Sc6SiSn2Te3 in C2/m, at 1.5 gigapascals by GGA-PBEsol => calculated band gap 0.00 eV
Pb6SnTe7 in R-3m by GGA-PBEsol (remark: doubtful) => mean electron mass 0.12 electron masses
MgTiF6 in Fm-3m by r2SCAN+D3(BJ) (remark: doubtful) => hole mass (harmonic mean over directions) 3.069 m_e
intermetallic NbTaV in Imma by GGA-PBEsol => calculated band gap 0.00 eV